| crystal | space group | method | result |
|---|---|---|---|
| nickel hafnium oxide NiHf2O6 | P2/c | r²SCAN+U | net spin moment 0.00 μ_B/atom |
| nickel molybdenum oxide Ni2MoO5 | P-1 | r²SCAN+U | ΔHf -1.55 eV per atom |
| BrF5 | Cmc21 | r²SCAN+rVV10 | net spin moment 0.00 μ_B/atom |
| potassium aluminum oxide KAl23O34 | Amm2 | HSE | average volume per atom 10.6 A^3/atom |